DFT results

monoclinic ZrO2 (P21/c), Cl on O's site next to Sc on Zr's site, charge -1, spin 1/2, on the O site with 3 Zr at a mean 2.09 Å, about C1 symmetry, nucleus: Zr with 6 O at 2.11 to 2.28 Å and 1 Cl at 2.44 Å, with the most spin by r2SCAN on HSE06 geometries (remark: hardly checked against measurements for such a metal; much of the isotropic part may be the PAW potential's error; the isotropic part is numerically unsure by about 3 MHz; the orbital term is left out, and may be large; the isotropic part lacks core polarization; in a test radical the isotropic part was over 25% off the all-electron value) -> isotropic hyperfine parameter a for zirconium-91 46.8 MHz